DFT results

| Compound | Space group | System | Theory | Remark | Result |
|---|---|---|---|---|---|
| C2Br4S2 | P21/c, no. 14 | - | rVV10 | doubtful | harmonic mean of the directional hole effective masses 2.563 m_0 |
| LaPdGaAl2 | Imm2, no. 44 | - | LDA | - | average DOS within approximately ±0.2 eV of the Fermi level 0.493 states/eV per atom |
| V2Au | C2/m, no. 12 | uniaxially strained by -2.4% along [001] | LDA | - | average DOS within approximately ±0.2 eV of the Fermi level 1.023 states/eV per atom |
| MnPt2 | Immm, no. 71 | - | MACE-MPA-0 (machine-learned potential) | not the ground state | bulk modulus 189 GPa |
| ZrGe | Cmcm | -3% biaxial strain in the (001) plane | SCAN | - | average DOS within approximately ±0.2 eV of the Fermi level 0.299 states/eV per atom; mean magnitude of the group velocity on the Fermi surface 4.650 10⁵ m/s; energy relative to the unstrained structure 25.90 meV per atom; mean in-plane stress σ_∥ (positive = tensile) -7.560 GPa |
| AgPN2 | I-42d, no. 122 | - | r²SCAN | - | ε_∞ (isotropic average) 5.516; directionally averaged long-wavelength refractive index 2.349; refractive index difference n_e − n_o -0.056 |
| Zr2Pd4ZnAl | P-3m1 | - | PBEsol+DMFT | - | maximum PM-phase persistent d-shell moment 0.018 μ_B; largest instantaneous d-shell moment m_inst 0.767 μ_B; effective mass enhancement 1.006 |
| Mg2LaZn4 | I4/mmm, no. 139 | - | WC | - | average DOS within approximately ±0.2 eV of the Fermi level 0.458 states/eV per atom |
| TiW2Al2 | P4/mbm, no. 127 | - | PBEsol | - | bulk modulus 192 GPa |
| CaCd2ZnSe4 | R3m, no. 160 | - | PBEsol | - | lowest zone-center optical phonon frequency (negative if imaginary) 14.91 1/cm |
| BeGePAs | I212121 | - | PBEsol | - | harmonic mean of the directional hole effective masses 0.215 m_0; arithmetic mean of the Voigt and Reuss shear moduli 59.04 GPa; VRH-averaged elastic modulus E 142.9 GPa; Poisson's ratio (Voigt–Reuss–Hill average) 0.210; v_L (polycrystal) 6.165 km s⁻¹ |
| Ba2HfSe4 | I4/mmm, no. 139 | - | SevenNet-l3i5 (machine-learned potential) | - | lowest zone-center optical phonon frequency (negative if imaginary) 25.42 1/cm |
| WNi2 | Immm, no. 71 | biaxially strained by +2% in the (001) plane | OFR2 | - | average DOS within approximately ±0.2 eV of the Fermi level 0.619 states/eV per atom; mean magnitude of the group velocity on the Fermi surface 4.185 10⁵ m/s |
| Ga6N5As | P31m, no. 157 | - | PET-OMat-S (machine-learned potential) | - | heat of formation -0.34 eV per atom |
| Ba2Bi2S5 | C2/m | - | PBEsol | - | electron effective mass m* 0.34 m_0 |
| BaLaPt4 | F-43m, no. 216 | - | r²SCAN | - | mass density 14.25 g/cm^3; avg. NN distance r_NN 2.950 Å; unit-cell edge length a 7.898 Å; average distance from the Ba site to its 16 nearest neighbors 3.311 Å |